Calculated properties

Task: estimate the r2SCAN+U result for CePuI<sub>4</sub> (space group Imma).
Answer: average Bader charge of Ce 1.53 e, average Bader charge of Pu 1.40 e and average Bader charge of I -0.73 e

Q: What does DFT (r2SCAN) give for CoPdTe<sub>6</sub> (space group P-1)?
A: The average Bader charge of Co is 0.13 e, the average Bader charge of Pd is -0.15 e and the average Bader charge of Te is 0.00 e.